DFT results

Ga2VMoO6 (No. 15); r2SCAN+U; electron DOS mass mde 12 mₑ; effective DOS Nc (T = 300 K) 1.1e+21 cm^-3; separation between the lowest conduction band and the next one of the same spin 0.03 eV; mh 18 mₑ; density-of-states mass md* for holes 10 mₑ; Nv at room temperature 8.4e+20 cm^-3